Calculated properties

We ran PBEsol on Li3VO4 [I-42m] (remark: doubtful) and found that its hole mass (harmonic mean over directions) is 5.882 m_e.